Simulation summary

GFN1-xTB (tight binding) gives hexagonal TiO₂ (titanium(IV) oxide) [P6₄22] a calculated energy band gap of 3.1 eV. In the lab, TiO2 (phase not stated) shows a band gap of 3.0 eV (bulk).
PBE0@PBE gives defect chalcopyrite CdAl₂Te₄ (+2% uniaxial deformation along [100], cell otherwise fixed) a calculated energy band gap of 2.9 eV.
PBE+D4 gives monoclinic Zn₂GaAl₃O₈ [Cm] (-4.5% isotropic strain within the (010) plane) a calculated energy band gap of 2.7 eV.
DFT-PBEsol predicts that Ga7BAs8 [Pm] has a calculated energy band gap of 0.4 eV.
DFT-r2SCAN gives monoclinic Ti₃W₃C₅ [Cm] a calculated energy band gap of 0.0 eV.
DFT (LDA) gives NaCl-type scandium monocarbide a calculated energy band gap of 0.0 eV. Measurements on it find a band gap of 0 eV (a metal, no gap).
DFT-PBEsol predicts that rhombohedral BiAlO₃ [R3m] (uniaxial strain ε = +0.75% along [112̄0]) has a calculated energy band gap of 2.4 eV.
PBE0 gives In2CH2 [I-4m2] a calculated energy band gap of 1.9 eV.